First-principles data

| Crystal | Symmetry | System | Functional | Remark | Result |
|---|---|---|---|---|---|
| (0001)-oriented WZ Al<sub>0.67</sub>Sc<sub>0.33</sub>N between two shorted SrRuO<sub>3</sub>(001) electrodes terminated by SrO planes | - | 8 cation planes thick, ordered alloy with zigzag chains of the rarer cation, cubic perovskite SrRuO3 strained to fit the film, abrupt single-domain model, polarity named as it started, at the interface that the polarization points away from | r2SCAN+rVV10 | not checked against measurements; the electrode is strained by up to 6.2%; the film didn't stay uniform, so its phase and any polarization are only the starting ones; an electrode reconstructed | distance from the film's outermost cations to the electrode's first plane 2.72 Å; buckling of the electrode's first plane 0.23 Å; Bader charge of the nearer half of the electrode 1.67 e/nm²; mean Bader charge of the film's outermost N -2.08 e; greatest height of the film's N beyond its outermost cations 0.53 Å |
| PhSH adsorbed on bare RuO2(110) | - | coverage 0.85 per nm², reacted: split into C6H5S (on Ru) and H (on O), 1 S-H bond opened | r2SCAN+rVV10 | this method missed its lab check; the slab's magnetism is unchecked; the slab's magnetism is probably much exaggerated; other products may be lower | reactive adsorption energy from the gas (negative if exothermic) -2.96 eV |
| Pt<sub>5</sub>AgSi | P4/mmm | (110) top surface, current along [1-10], single crystal with fully diffuse surfaces | r2SCAN + a Boltzmann size-effect model | not checked against measurements; its bulk resistivity comes from a calculation that missed its lab check | square-wire resistivity at 295 K (5 nm wide) 26.0 μΩ cm; square-wire resistivity at 295 K (10 nm wide) 19.3 μΩ cm; square-wire resistivity at 295 K (20 nm wide) 15.8 μΩ cm |
| copper | Fm-3m | freestanding 3.1 nm thick membrane with (111) surface orientation, made, 15 atomic layers, with 9 H atoms/nm² adsorbed in an ordered layer on the top face, 300 K, current along [1-21] | PBEsol on rescaled r2SCAN geometries | not checked against measurements | ballistic conductance per width 36.0 G₀/nm; ballistic conductance per cross-sectional area 0.905 ×10¹⁵ S/m²; ratio to the bulk's ballistic conductance per area 0.796; ratio to the bulk's conductivity (at the same constant relaxation time) 0.602; ratio to the clean film's ballistic conductance (along the same crystal direction) 0.826 |
| W-for-Nb substitution in amorphous Ni<sub>60</sub>Nb<sub>40</sub> | - | mean over sites | DFT (r2SCAN) | a learned potential made the glass | Bader charge of W 0.02 e; Bader volume of W 17.7 Å³; magnetic moment of W 0.0 μB; distance from W to its nearest atom 2.60 Å |
| isolated neutral P–Ca atom pair | - | lowest electronic state found, relative to the separate atoms | scalar-relativistic MP2 | not checked against measurements | interaction energy (0.45 Å apart) 946.4 eV; interaction energy (0.5 Å apart) 708.5 eV; interaction energy (0.6 Å apart) 429.4 eV; interaction energy (0.7 Å apart) 283.2 eV; interaction energy (0.8 Å apart) 192.5 eV; interaction energy (0.9 Å apart) 126.6 eV |
| OH⁻ + Re(OH) fragmentation channel in DEA to gaseous Re(OH)<sub>2</sub> | - | - | r2SCAN-D4//ωB97X-D3(BJ) | not checked against measurements; a ground state's spin is unsure | thermochemical threshold energy at 0 K 3.03 eV |
| amorphous Ga2O3 | - | O atom (bonded to 3 Ga; 2.38 Å from the defect) at an O vacancy holding two H (charge 0; as two H on metals; the missing O was bonded to 3 Ga; nearest metals Ga at 1.8 Å, Ga at 1.8 Å, Ga at 2.5 Å, Ga at 3.1 Å and Ga at 3.5 Å) | LAK on r2SCAN geometries | such values missed their lab check; a learned potential made the glass | quadrupole coupling C_Q of ¹⁷O 6.60 MHz |
| Cu2O(100) with 5.6 bridging OH per nm² (a model of copper's native oxide), carrying the product of Mo(CO)6 → Mo(CO)5* + CO | - | reaction Mo(CO)5* + H2 → Mo(CO)5(H2) (which leaves the surface), 1.43 nm² cell | r2SCAN+rVV10 | - | Bader charge of the reacting O atom at the transition state -1.16 e; Bader charge of the reacting Mo atom at the transition state 1.41 e |
| addition reaction OsO<sub>4</sub> + SiH<sub>4</sub> → OsH(O)<sub>3</sub>(SiH<sub>3</sub>O) in the gas phase | - | - | PBE0-D3(BJ)//ωB97X-D3(BJ) | not checked against measurements; a species has a lower, rearranged form | reaction enthalpy at 298 K -9.6 kJ/mol |
| gas-phase protolysis Si(CH3)3(N(CH3)2) + HI → SiI(CH3)3 + HN(CH3)2 | - | - | PBE0-D3(BJ)//ωB97X-D3(BJ) | the same calculation in ωB97M-V missed its lab check on activation energies | transition-state enthalpy at 298 K (relative to the separated reactants, singlet path, step 2 of 2) 0.0 kJ/mol |
| amorphous SiO<sub>2</sub> with 4.1 OH per 100 Å² of surface | - | reaction O-H* + Ru(EtCp)2 → O-Ru(EtCp)* + EtCpH (Ru(EtCp)2 = bis(ethylcyclopentadienyl)ruthenium) at a full inhibitor layer of (dimethylamino)trimethylsilane (bound by SiMe3(NMe2) + H* → SiC3H9* + C2H7N; 2.8 per nm²), 1.45 nm² cell | ωB97M-V//r2SCAN+rVV10 | not checked against measurements; a higher saddle may lie on the way; an unconfirmed saddle; one patch of a glass that a learned potential made; the slab has a lower form | transition-state energy (relative to the separated reactants) 3.50 eV; activation barrier (from the adsorbed state) 4.28 eV |